Simulation summary

Compound  Symmetry  System  Method  Remark  Result
Hf5Mg  P4/mmm  -  MS2  -  V/N 21.7 Å³ per atom
Ba3Ti2Se6  I4/mmm  -  MACE-MPA-0 (machine-learned potential)  -  V/N 29.8 Å³ per atom
zinc-blende magnesium selenide  F-43m, #216  -  r²SCAN  -  shear modulus (VRH average) 18.04 GPa; aggregate Young's modulus Y (VRH) 48.35 GPa; second-order elastic constant C11 63.97 GPa; second-order elastic constant C12 43.71 GPa; second-order elastic constant C44 26.54 GPa
magnesium cadmium sulfide (MgCdS2)  P4/mmm, #123  -  PBEsol  doubtful: the gap is so narrow that the bands may be crossed or inverted  calculated minimum direct energy gap 1.425 eV
BiSbAs2  R3m, #160  uniaxially strained by +1% along [1-100], zero transverse strain  LDA  -  D(E) averaged from about 0.2 eV below to about 0.2 eV above E_F 0.197 states/eV per atom; strain-induced change in total energy 0.718 meV per atom; uniaxial normal stress (compression negative) 0.905 GPa
W4S7Se  Cm, #8  -  rVV10  -  formation enthalpy -0.84 eV atom⁻¹
zirconium titanium niobium nitride (Zr2TiNbN4)  P3m1, #156  -  r²SCAN+SOC  -  formation enthalpy -1.68 eV atom⁻¹
Ga3CuSb2Se2  P-4m2, #115  -  r²SCAN  -  lowest Γ-point phonon frequency excluding acoustic modes (imaginary reported as negative) 49.81 1/cm